| Crystal | Symmetry | System | Theory | Remark | Result |
|---|---|---|---|---|---|
| CdSSbSc | R3m, rhombohedral | - | MACE-MPA-0 (machine-learned potential) | - | lowest optical phonon frequency at Γ (imaginary shown as negative) 30.78 cm^-1 |
| GeO₃Ti | I4/m, tetragonal | - | TPSS | doubtful: it includes the strain energy of another functional's geometry | formation energy -2.2 eV/atom |
| InMnVF6 | P312 | -2.4% uniaxial strain along [11-20] | GGA-PBEsol | - | volume per atom 16 Å3/atom |
| CuFSSr | P4/nmm, tetragonal | - | HSE | - | average electron effective mass 0.35 mₑ |
| AgAu₂In₂Ni | P3m1, trigonal | - | WC | - | computed bandgap 0.0 eV |
| NbSSe₅Ti₂ | P3m1, trigonal | - | rev-vdW-DF2 | - | volume per atom 21 Å3/atom |
| Ga6AsSb5 | C222 | - | r²SCAN | - | volume per atom 28 Å3/atom |
| Ni2Ir2GeSi | P4/mmm | - | GGA-PBEsol | - | volumetric mass density 11.92 g cm⁻³; ⟨dNN⟩ 2.370 angstrom; lattice parameter a 3.927 angstrom; c-axis length 10.88 angstrom; average Ir-site bond length (10 nearest neighbors) 2.648 angstrom |
| H₆InMnV | P312, trigonal | - | HSE | doubtful | highest spin magnetic moment among all atomic sites 2.269 μ_B |
| CdMgTe₆Zn₄ | P3m1, trigonal | - | HSE | - | computed bandgap 1.9 eV |
| Cd₂HgS₂Te | Cm, monoclinic | - | GGA-PBEsol | doubtful: the gap is so narrow that the bands may be crossed or inverted | computed minimum direct band gap 0.020 eV |
| Mg4SSe2Te | Ama2 | - | N12 | - | hole effective mass (harmonic mean over directions) 0.516 mₑ; isotropic shear modulus μ (Hill approximation) 16.66 GPa; polycrystalline Young's modulus (Hill) 44.65 GPa; maximum zone-centre vibrational frequency of the computational cell 337.0 cm^-1; median optical transition energy 5.955 eV; configurational energy (I-42m ordering taken as zero) 13.40 meV atom⁻¹ |